| Formula | System | Theory | Remark | Closest Co-Si separation at the solute atom [angstrom] | Closest Co-W separation at the solute atom [angstrom] | Co solute charge from Bader analysis [e] | Atomic magnetic moment of the Co solute, Hirshfeld partitioning [μB] | Site volume of the Co solute from Voronoi tessellation [Å^3] |
|---|---|---|---|---|---|---|---|---|
| Co on Si sites at the (211) twin boundary in C11b WSi₂ | most stable site, one solute atom per 0.85 nm² | r2SCAN meta-GGA | may not be fully relaxed | 2.18 | 2.59 | -1.05 | 0.00 | 12.4 |